First-principles data

Dilute-limit Co incorporation in RhHfSi (Pnma) was studied in PBEsol, where its solution energy of Co on the Rh site equals -0.83 eV, its solution energy of Co on the Rh site at saturation equals 0.13 eV and its change in supercell volume on replacing one rhodium atom with cobalt equals -3.8 Å^3.